Simulation summary

r²SCAN predicts that Na2PtC2 (space group P-3m1) has an elastic stiffness constant C$_{11}$ of 51.1 GPa, an elastic stiffness constant C$_{12}$ of 22.1 GPa, an elastic stiffness constant C$_{13}$ of 15.4 GPa, an elastic stiffness constant C$_{33}$ of 479 GPa, an elastic stiffness constant C$_{44}$ of 9.1 GPa and an elastic stiffness constant C$_{14}$ of -6.3 GPa.